First-principles data

## PdPt3Si4 (P-1), -1.5% uniaxial strain along [100]
r²SCAN results
DOS near E_F (about ±0.4 eV): 0.234 states/eV per atom
energy relative to the unstrained structure: 2.109 meV atom⁻¹
axial stress under uniaxial loading (tensile positive): -2.990 GPa